| Crystal | Case | Theory | Remark | Shortest bond from adsorbate N to surface Hf [Å] | Largest change in Si–N bond distance upon adsorption [Å] | Largest change in C–N bond distance upon adsorption [Å] | Largest change in Si–H bond distance upon adsorption [Å] |
|---|---|---|---|---|---|---|---|
| SiH3(NEt2) adsorbed on amorphous HfO2 with 6.7 OH per nm² | non-dissociative adsorption, θ = 0.84 nm⁻² | r²SCAN+rVV10 | one small patch, and a learned potential made the glass | 2.68 | 0.061 | 0.036 | -0.010 |